Simulation summary

4H-SiC(0001):H, reaction Al(CH3)3(g) + H* → Al(CH3)2* + CH4(g) (exchange with a surface group; the two bonds swap partners) at a surface Si atom, in-plane supercell area 0.98 nm²
functional: HSE06-D3(BJ)//r2SCAN+rVV10
remark: not checked against measurements
binding energy before reaction (negative if bound): -0.53 eV
energy change on going from the separated reactants to the separated products: -0.50 eV
ΔE_rxn from the separated reactants to the adsorbed products, prior to desorption: -0.66 eV
ΔE_des of the gaseous product: 0.16 eV